First-principles data

According to r2SCAN+rVV10, the band of the Sn-H stretch of SnH3 bonded to Si (the higher in wavenumber of 2 such; one mode per cell) at the reacting site after the step SnH4(g) → SnH3* + H* (at the two atoms of one dimer (bare Si and bare Si)) on bare Si(001) slab with the (2×1) reconstruction (simulation cell of 2.4 nm²) (remark: not checked against measurements; this method's intensities are noisy on Si and Ge, and weak ones by twofold or more; the product may have lower forms) has an IR intensity per cell from the dynamic dipole normal to the surface of 58 km/mol. At the r2SCAN+rVV10 level, the band of the O-H stretch of hydrogen-bonded OH bonded to Si (the higher in wavenumber of 2 such; 2 modes per cell) at the reacting site after the step O-H* + SiMe3Cl → O-SiMe3* + HCl on a-SiO₂ terminated by OH at an areal density of 4.1 nm⁻² (simulation cell of 1.5 nm²) (remark: not checked against measurements; one small patch, and a learned potential made the glass; the product may have lower forms) shows an IR intensity per cell from the dynamic dipole normal to the surface of 25 km/mol.